Computed values

## Hf3S3Se7Ta2 [P3m1], neutral vacancy on the selenium sublattice (VSe) (site 7 of 7), 45-atom cell, from the pure elements
HSE06+D3(BJ) results
remark: doubtful: it includes the strain energy of another functional's geometry
E_f: 4.4 eV

## Ti-Co-Al compound TiCo2Al5 [I4/mmm], neutral interstitial carbon atom (C_{i}), 32-atom cell, from the pure elements
LDA results
remark: doubtful: it includes the strain energy of another functional's geometry
E_f: 0.1 eV